Simulation summary

Formula, Symmetry, Case, Theory, Density of states within about 0.4 eV of the Fermi level [states/eV per atom], Spin polarisation near the Fermi level [%], Net spin moment of the cell [μB], Largest spin moment on one atom [μB]
Sc3Zr3MnSb2, P-62m, "neutral Mn_Zr, periodic cell with 27 atoms", DFT-HSE06, 0.505, 40.51, 9.158, 4.310